Calculated properties

tetragonal GaAlSe5 (I-4, No. 82) / vdW-DF-C09 / volume: 24 Å³ per atom
tetragonal In2Rh (I4/mcm, No. 140) / r2SCAN meta-GGA (remark: doubtful) / volume: 21 Å³ per atom
InGaPAs (Pmn21) / DFT (PBEsol) / volume: 24 Å³ per atom
tetragonal V2HfO4 (I41/amd, No. 141) / r2SCAN meta-GGA / volume: 10 Å³ per atom
monoclinic Al2Li2SSe3 (C2, No. 5) / rVV10+U / volume: 23 Å³ per atom
trigonal SnNb3S7Se (P3m1, No. 156) / r²SCAN+D3(BJ) / volume: 21 Å³ per atom
Ta3Ir5 (Amm2), at 12 GPa / PET-MAD-S 1.6 (machine-learned potential) / volume: 15 Å³ per atom
monoclinic ZrHfAl4N4 (P2/m, No. 10) / HSE06+D3(BJ) / volume: 11 Å³ per atom
orthorhombic Sn2Cu2Ni3Co (Fmmm, No. 69), at 6 GPa / SevenNet-0 (machine-learned potential) / volume: 13 Å³ per atom
orthorhombic SnAu2Ba2 (Immm, No. 71), +3% biaxial strain in the (100) plane / HSE06 hybrid DFT / volume: 31 Å³ per atom
tetragonal AgMgSr (P4/nmm, No. 129) / DFT-LDA / volume: 26 Å³ per atom
rhombohedral LaHBrI (R3m, No. 160), at 2 GPa / HSE06+D3 / volume: 26 Å³ per atom
monoclinic HgCu2SiSTe2Se (Cm, No. 8) / HSE06 hybrid DFT / volume: 25 Å³ per atom
InGaBP3 (Cm) / DFT (PBEsol) / volume: 18 Å³ per atom
trigonal Zn4Hg3CdSe8 (P3m1, No. 156) / DFT-LDA / volume: 25 Å³ per atom
rhombohedral PbCu2GeCl6 (R-3, No. 148) / DFT (PBEsol) / volume: 25 Å³ per atom